Calculated properties

Task: estimate the G0W0@ωB97X-D3(BJ)//ωB97X-D3(BJ) result for gaseous MnCp(CO)(OH2) (name: aqua(carbonyl)(cyclopentadienyl)manganese) (remark: not checked against measurements; a ground state's spin is unsure).
Answer: electron binding energy of occupied level 1, numbered downward from the highest with degenerate levels taken together 5.9 eV, electron binding energy of occupied level 2, numbered downward from the highest with degenerate levels taken together 7.2 eV, electron binding energy of occupied level 3, numbered downward from the highest with degenerate levels taken together 7.6 eV, electron binding energy of occupied level 4, numbered downward from the highest with degenerate levels taken together 8.5 eV, electron binding energy of occupied level 5, numbered downward from the highest with degenerate levels taken together 9.5 eV and electron binding energy of occupied level 6, numbered downward from the highest with degenerate levels taken together 9.8 eV

Q: What does G0W0@ωB97X-D3(BJ)//ωB97X-D3(BJ) give for gaseous Ir(CO)(NO) (name: carbonyl(nitrosyl)iridium) (remark: not checked against measurements)?
A: The electron binding energy of occupied level 1, numbered downward from the highest with degenerate levels taken together is 8.7 eV, the electron binding energy of occupied level 2, numbered downward from the highest with degenerate levels taken together is 9.3 eV, the electron binding energy of occupied level 3, numbered downward from the highest with degenerate levels taken together is 10.1 eV, the electron binding energy of occupied level 4, numbered downward from the highest with degenerate levels taken together is 10.3 eV, the electron binding energy of occupied level 5, numbered downward from the highest with degenerate levels taken together is 15.7 eV and the electron binding energy of occupied level 6, numbered downward from the highest with degenerate levels taken together is 16.2 eV.